Formula & Case & Method & Remark & Result \\
\hline
the reaction Ru(cymene)* → Ru(cyclo[C(CH(CH3)2)CHCHC(CH2)CHCH])* + H* on Ru(0001) & cymene: p-cymene & harmonic transition-state theory on optB88-vdW//rev-vdW-DF2 & the same calculation in rev-vdW-DF2 missed its lab check on barriers & 200 °C forward rate constant, log10(k/s⁻¹) 3.8; 300 °C forward rate constant, log10(k/s⁻¹) 5.3; 400 °C forward rate constant, log10(k/s⁻¹) 6.5; log10 of the site-normalized backward rate constant in s⁻¹ at unit coverages, 300 °C 2.6 \\
conversion of adsorbed IrF₆ and adsorbed silicon into adsorbed IrF₅ and adsorbed SiF on Ir(211) & - & harmonic transition-state theory on r2SCAN+rVV10//rev-vdW-DF2 & the same calculation in rev-vdW-DF2 missed its lab check on barriers & common logarithm of the rate constant of the forward reaction in s⁻¹ per site, at 200 °C and unit coverages 9.9; common logarithm of the rate constant of the forward reaction in s⁻¹ per site, at 300 °C and unit coverages 10.4; common logarithm of the rate constant of the forward reaction in s⁻¹ per site, at 400 °C and unit coverages 10.8; log10 of the site-normalized backward rate constant in s⁻¹ at unit coverages, 300 °C -16.9 \\
conversion of adsorbed HCOOH and adsorbed fluorine into adsorbed HCOO and adsorbed HF on Mo(110) & - & harmonic transition-state theory on RPBE//rev-vdW-DF2 & - & common logarithm of the rate constant of the forward reaction in s⁻¹ per site, at 200 °C and unit coverages 9.8; common logarithm of the rate constant of the forward reaction in s⁻¹ per site, at 300 °C and unit coverages 10.3; common logarithm of the rate constant of the forward reaction in s⁻¹ per site, at 400 °C and unit coverages 10.6; log10 of the site-normalized backward rate constant in s⁻¹ at unit coverages, 300 °C 11.9 \\
reaction NO* → N* + O* on Si-terminated ZrSi2(021) (axes c < a < b) & - & harmonic transition-state theory on rev-vdW-DF2 & this method missed its lab check on barriers; the surface itself rearranges; no saddle was found on the path & 200 °C forward rate constant, log10(k/s⁻¹) 11.0; 300 °C forward rate constant, log10(k/s⁻¹) 11.4; 400 °C forward rate constant, log10(k/s⁻¹) 11.7 \\